With r2SCAN+rVV10, we obtain for the (012) surface plane of Sc$_3$InO$_2$ in Pmmn, No. 59 a workfunction of 3.8 eV.
Calculations on Y$_6$Bi$_{17}$MoO$_{36}$ in P1, No. 1 with r2SCAN yield a volumetric mass density of 7.63 g/cc, an energy relative to competing phases of 118 meV per atom and an E$_{coh}$ per atom of 4.74 eV per atom.
Calculations on La$_5$B$_2$ in C2/c, No. 15 (spin polarization neglected) with r2SCAN yield an atomic volume of 27 Å³/atom.
Calculations on Na$_2$MgSnTe$_4$ in C2, No. 5 with r2SCAN+rVV10 yield a magnetic moment per atom of 0.0 μB per atom.
With HSE06, we obtain for PbSnTeSe in R3m, No. 160 a calculated E$_{gap}$ of 0.4 eV.
With PBEsol, we obtain for La$_3$Cr$_2$N$_6$ in I4/mmm, No. 139 a largest atom-resolved magnetic moment of 0.56 μ_B, a magnetization of 0.00 T, an unsigned degree of spin polarisation at E$_F$ of 0.00 % and an energy gain of the FM state over the most stable alternative spin configuration of -20 meV per magnetic atom.
In experiments on FeWO4 (ferberite, P2/c), the density is 7.51 g/cm³. Calculations on iron tungstate in P$\bar{1}$, No. 2 with r2SCAN+U yield a volumetric mass density of 7.45 g/cc and an energy relative to competing phases of -79 meV per atom.
With r2SCAN, we obtain for Ca$_2$Pd$_6$Sb in C2/m, No. 12 a bulk modulus K of 107 GPa.